1. Cu(111) (clean surface), tricarbonyl(trimethylenemethane)ruthenium adsorbed on a full inhibitor layer of 1,3-dimethylimidazol-2-ylidene (bound by IMe → C5H7N2* + ½ H2; 3.4 per nm²), less one molecule per cell,, in-plane cell area 1.48 nm²: r2SCAN+rVV10 (remark: not checked against measurements) molecular adsorption energy (negative if bound) -0.58 eV
2. β-silicon nitride (P6₃/m), zinc replacing silicon (ZnSi), charge -1, spin 1/2, about Cs symmetry, nucleus: Si with 4 N at 1.72 to 1.74 Å, 1.74 Å from the atom with the most spin, mean of 2 alike: r2SCAN on HSE06 geometries (remark: the isotropic part lacks core polarization) isotropic part of the ²⁹Si hyperfine tensor 27.8 MHz, anisotropic ²⁹Si hyperfine constant b (A∥ = a + 2b) 0.33 MHz
3. monoclinic (P21/c) HfO2 with Sm on 18.8% of the cation sites and compensating vacancies on 4.69% of the O sites, stress-free, one quasi-random Hf26Sm6O61 cell: r2SCAN+rVV10 effective coordination of Sm atoms 6.6, mean bond length of samarium atoms 2.332 Å, effective coordination of Hf atoms 6.4, mean bond length of hafnium atoms 2.119 Å, effective coordination of O atoms 3.3, mean bond length of oxygen atoms 2.142 Å
4. Ta₂Se (P4/nmm), r²SCAN geometry: r2SCAN + spin-orbit coupling (remark: without dispersion, so weakly bound layers or chains may lie too far apart) ⟨v_F⟩ 2.38 ×10⁵ m/s
5. electron-impact fragmentation of MoS₂ gas into the cation MoS⁺ and the atomic anion S⁻: B2GP-PLYP-D3(BJ)//ωB97X-D3(BJ) (remark: not checked against measurements; spin-contaminated) thermodynamic threshold energy at 0 K 10.32 eV
6. Si(111) with 100% of its topmost atoms present as Si–H (one H each), band of the antisymmetric C-H stretch of CH3 bonded to Si (6 modes per cell) at the reacting site after the step Si-H* + SiMe3(NMe2) → Si-SiMe3* + HNMe2, 1.2 nm² per periodic cell: PBEsol (remark: the product may have lower forms) average length of the bonds undergoing the stretching vibration 1.103 Å
7. Ag₂Sr (Imma), r2SCAN-optimized geometry with lattice parameters a < b < c: HSE06 ⟨v_F⟩ 8.75 ×10⁵ m/s
8. gas-phase reaction TiCl3(Me-amd) → TiCl2(Me-amd) + Cl, Me-amd: N,N'-dimethylacetamidinato: CCSD(T)//PBE0-D3(BJ) reaction enthalpy for bond cleavage at 298 K 327.4 kJ mol⁻¹
9. alpha-aluminum oxide (R3̄c), complex formed by a hydrogen interstitial and fluorine replacing oxygen (Hᵢ–F_{O}), charge -1, spin 1/2, about C1 symmetry, nucleus: O with 4 Al at 1.79 to 2.06 Å, 1.88 Å from the atom with the most spin: HSE06 (remark: this charge is never the stable one) smallest-magnitude principal value of the ¹⁷O hyperfine tensor -181 MHz, ¹⁷O principal hyperfine coupling constant (middle by magnitude) -182 MHz, largest-magnitude principal value of the ¹⁷O hyperfine tensor -219 MHz, A_iso^core(¹⁷O) 6.79 MHz
10. the reaction CH3CCH* → CH2CCH* + H* on Al/Ir-terminated IrAl(110): rev-vdW-DF2 d_TS(C-H), breaking bond 1.58 Å, magnitude of the TS imaginary frequency with the slab atoms held fixed 786 1/cm, net atomic Bader charges summed over the adsorbate in the transition state -0.85 e, E_ZPE(TS) − E_ZPE(IS) -0.14 eV
11. Br⁺ fragment ion production via e⁻ + ScBr₂(NH₂) → ScBr(NH₂) + Br⁺ + 2e⁻ in the gas phase: r2SCAN-D4//ωB97X-D3(BJ) (remark: not checked against measurements) thermodynamic threshold energy at 0 K 16.61 eV
12. C_3≡Si• defect near the interface of SiO₂ on the polar faces of 4H-SiC, 0.8 Å into the 4H-SiC from its (0001) silicon-face interface with SiO₂ (interface 1): HSE06 (remark: one site in one model; this method failed its lab check) (+1/0) charge transition level above the VBM of 4H-SiC 1.72 eV, (0/-1) charge transition level above the VBM of 4H-SiC 3.05 eV